Simulation summary

| Crystal | Space group | Case | Functional | Remark | Result |
|---|---|---|---|---|---|
| Sn2Tl3CsCl12 | P-4m2 | - | DFT-PBEsol | doubtful | hole effective mass (harmonic mean over directions) 1.611 m₀ |
| AlInO3 | Cm | - | DFT-PBE | doubtful | hole effective mass (harmonic mean over directions) 2.871 m₀ |
| CdZn3O4 | P-43m | - | DFT-PBE | - | hole effective mass (harmonic mean over directions) 0.209 m₀; G_VRH 32.80 GPa; isotropic Young's modulus in the Voigt–Reuss–Hill (VRH) scheme 90.09 GPa; Γ-point frequency of the computational cell's topmost phonon branch 490.8 1/cm; E_mix (ref. ZnO and CdO, both F-43m) 22.01 meV/atom; Poisson's ratio (Voigt–Reuss–Hill average) 0.373 |
| WCd2ZnN4 | Pc | - | DFT-PBEsol | - | hole effective mass (harmonic mean over directions) 1.261 m₀; E_mix (ref. Zn3WN4 and Cd3WN4, both Pmn21) -1.720 meV/atom |
| MgCdZnS2O | Cmc21 | - | DFT-PBE | - | hole effective mass (harmonic mean over directions) 0.630 m₀; E_mix (ref. MgCdZnO3 and MgCdZnS3, both Cmc21) 9.090 meV/atom |
| ZrHfGeSiO8 | I-4 | - | TASK | doubtful | hole effective mass (harmonic mean over directions) 1.705 m₀ |
| HfGeSi4N8 | P1 | - | DFT-PBEsol | doubtful | hole effective mass (harmonic mean over directions) 1.465 m₀ |
| GeSb2Se2Te2 | R3m | - | rSCAN | - | hole effective mass (harmonic mean over directions) 0.244 m₀ |
| BiSb3Se3Te3 | Cm | isolated sheet, thickness 1 layer | PBE+D3 | doubtful | hole effective mass (harmonic mean over directions) 0.860 m₀ |
| Ag3TeS3Cl | R3m | - | DFT-PBE | - | hole effective mass (harmonic mean over directions) 1.010 m₀ |
| Pb5Sn2GeTe2Se6 | Cm | - | r2SCAN+rVV10 | - | hole effective mass (harmonic mean over directions) 0.414 m₀ |
| lithium aluminum oxide | P4_12_12 | - | DFT-r2SCAN | - | hole effective mass (harmonic mean over directions) 2.529 m₀ |
| MgTaNbO6 | P-421m | - | vdW-DF-cx | - | hole effective mass (harmonic mean over directions) 1.903 m₀ |
| MoSeTe | P6_3mc | - | optB86b-vdW | - | hole effective mass (harmonic mean over directions) 1.088 m₀ |
| double perovskite ReLiBa2O6 | Fm-3m | - | DFT-PBEsol | doubtful | hole effective mass (harmonic mean over directions) 2.379 m₀ |
| ZrTiCl8 | P2 | - | DFT (LDA) | doubtful | hole effective mass (harmonic mean over directions) 1.372 m₀ |